Computed values

formula; space group; observed; functional; shear modulus [GPa]; Young's modulus [GPa]
2H-WTe2; P63/mmc; WTe2 (Pmn21): Young's modulus 149.1 GPa (monolayer); r2SCAN+rVV10; 32; 77
GdFe₃B₂; P6/mmm, #191; -; DFT (r2SCAN); 81; 208
Mg₂CdBi₂; P3̄m1, #164; -; r2SCAN+rVV10; 6; 16
ThZr₃Pt₄; Pmc2₁, #26; -; DFT (r2SCAN); 48; 130
hexagonal Y(OH)3; P63/m; -; r2SCAN+rVV10; 36; 95
YReN₃; Pnma, #62; -; DFT (r2SCAN); 134; 346
MoO₂Cl; Cm, #8; -; r2SCAN+rVV10; 26; 66
Ta₂₄Os₅Au₃; C222, #21; -; DFT (r2SCAN); 119; 308
Li4Nb4WMo4B27; P31m; -; DFT (r2SCAN); 244; 559
Zn₆FeRhO₉; P6₃/mmc, #194; -; r2SCAN+U; 51; 138
BaMgTiTe₄; I4̄, #82; -; DFT (r2SCAN); 10; 25
AlVBO4; Pnma; -; r2SCAN+U; 117; 290